Computed values

PBE predicts that monoclinic Cd3Ga2GeO8 in Cm has a volume of 12.7 Å³ per atom. PBE0@PBE predicts that Bi_{Zr} in monoclinic ZrGe2SiO8 in C2/m (substituted fraction x = 1/4) has a calculated gap between filled and empty levels of 1.733 eV, a net spin moment of the cell of 0.998 μB and a largest spin moment on one atom of 0.228 μB. PBE predicts that the (11-20) surface of In2CS in R3m (7.6 Å film) has a calculated band gap of 0.60 eV. PBEsol gives a monoclinic tricobalt tetraselenide(001) slab (5.3 Å thin film) a density of states within about 0.2 eV of the Fermi level of 0.856 states/eV per atom, a spin polarisation near the Fermi level of -6.91 % and a largest spin moment on one atom of 0.488 μB.